LAK + Landauer transport run on hcp Ru(0001)/fcc Al(111) interface, bottom-to-top order, ≤2.2% strain, close-packed directions aligned (remark: the same calculation in r2SCAN missed its lab check; an idealized interface) finished: specific resistance = 1.19 fΩ m², mean electron reflection probability (incident from the lower Ru) = 67.5 %, mean electron reflection probability (incident from the upper Al) = 61.9 %, Landauer conductance per area = 0.5440 ×10¹⁵ S/m²
r2SCAN + Landauer transport run on Σ41 (338)[1-10] symmetric tilt grain boundary in bcc Nb (remark: this method missed its lab check; may not be converged) finished: specific resistance = 0.634 fΩ m², mean electron reflection probability = 54.6 %, Landauer conductance per area = 0.8617 ×10¹⁵ S/m²
PBEsol + Landauer transport run on the fcc Ir(111) / fcc Al(111) junction, listed from the bottom up, strained by up to 1.9%, close-packed rows parallel (remark: the same calculation in r2SCAN missed its lab check; an idealized interface) finished: specific resistance = 0.844 fΩ m², mean electron reflection probability (incident from the lower Ir) = 62.8 %, mean electron reflection probability (incident from the upper Al) = 54.3 %, Landauer conductance per area = 0.6929 ×10¹⁵ S/m²
PBEsol + Landauer transport run on Σ3 (110)/(114)[1-10] asymmetric tilt grain boundary in L12 Al3Sc (remark: the same calculation in r2SCAN missed its lab check on pure metals' clean boundaries; a lower structure may exist) finished: specific resistance = 1.48 fΩ m², mean electron reflection probability (incident from the (110) grain) = 45.9 %, mean electron reflection probability (incident from the (114) grain) = 46.4 %, Landauer conductance per area = 0.3107 ×10¹⁵ S/m²
r2SCAN + Landauer transport run on Σ29 (423)[11-2] symmetric tilt grain boundary in fcc Rh (remark: this method missed its lab check) finished: specific resistance = 0.395 fΩ m², mean electron reflection probability = 47.3 %, Landauer conductance per area = 1.196 ×10¹⁵ S/m²
r2SCAN + Landauer transport run on a fault with a vector of about [0.56 -0.63 0.5], which began as the Al-rich antiphase boundary on (2 1 0) with displacement vector 1/2[1 -1 1] in CsCl-type NiAl (remark: this method missed its lab check on pure metals' clean boundaries; it slid to another displacement vector as it relaxed) finished: specific resistance = 0.212 fΩ m², mean electron reflection probability = 17.7 %, Landauer conductance per area = 0.8359 ×10¹⁵ S/m²
r2SCAN + Landauer transport run on fcc Rh/CsCl-type IrAl interface with (111)/(110) orientation, stack given from the bottom up, 10/5 in-plane cell matching, maximum strain 2.7%, parallel close-packed rows (remark: this method missed its lab check on sharp joins of pure metals; an idealized interface; it has moments that may be an artifact) finished: specific resistance = 4.70 fΩ m², mean electron reflection probability (incident from the lower Rh) = 93.1 %, mean electron reflection probability (incident from the upper IrAl) = 51.1 %, Landauer conductance per area = 0.1534 ×10¹⁵ S/m²
r2SCAN + Landauer transport run on Σ83 (735)[11-2] symmetric tilt grain boundary in rock-salt TiC (remark: this method missed its lab check on pure metals' clean boundaries) finished: specific resistance = 17.0 fΩ m², mean electron reflection probability = 84.8 %, Landauer conductance per area = 0.04989 ×10¹⁵ S/m²
LAK + Landauer transport run on 78° asymmetrical (1 -3 -1)/(-4 2 -1) grain boundary of RhSi (MnP structure) (remark: the same calculation in r2SCAN missed its lab check on pure metals' clean boundaries; a lower structure may exist) finished: specific resistance = 5.43 fΩ m², mean electron reflection probability (incident from the (1 -3 -1) grain) = 70.5 %, mean electron reflection probability (incident from the (-4 2 -1) grain) = 56.7 %, Landauer conductance per area = 0.1170 ×10¹⁵ S/m²
LAK + Landauer transport run on the (32-53) twin boundary in hcp Zr (remark: the same calculation in r2SCAN missed its lab check; a lower structure may exist; may depend on the cell's size) finished: specific resistance = 2.55 fΩ m², mean electron reflection probability = 55.1 %, Landauer conductance per area = 0.2165 ×10¹⁵ S/m²
LAK + Landauer transport run on Σ77 (8-23)[11-2] symmetric tilt grain boundary in fcc Al (remark: the same calculation in r2SCAN missed its lab check) finished: specific resistance = 0.303 fΩ m², mean electron reflection probability = 29.9 %, Landauer conductance per area = 0.9873 ×10¹⁵ S/m²
PBEsol + Landauer transport run on junction of two fcc Ir(111) electrodes with 3.5 Si atoms per nm² between them, bottom layer named first, in-plane close-packed rows parallel, upper lead aligned with lower lead (remark: the same calculation in r2SCAN missed its lab check on sharp joins of pure metals; an idealized interface) finished: specific resistance = 0.306 fΩ m², mean electron reflection probability = 36.7 %, Landauer conductance per area = 1.199 ×10¹⁵ S/m²